Ru at the Ir(111)/Ti(0001) coincidence interface, 1 solute per 1.02 nm², 16:13 surface unit cell match, twist angle 13.9°, Ti strain 2.7% and 2.7%; r2SCAN (remark: this method missed its lab check; an idealized interface, with no sites tried inside the Ti; the interface's composition is only metastable; a lower structure may exist; the conductor would break within itself first); Rice-Wang change in the work of separation per solute atom (negative if embrittling) (solute on the Ir fracture surface): -0.14 eV; change in the work of separation per area (solute on the Ir fracture surface): -0.02 J/m²